DFT (PBE) gives a (100) slab of NbTi [Cmmm] (4.8 Å slab) an average DOS within approximately ±0.2 eV of the Fermi level of 1.489 states/eV per atom.

PBE+D3(BJ) predicts that a sheet of WSSe [P-3m1] (2 layers) has a VBM depth below vacuum of 4.47 eV.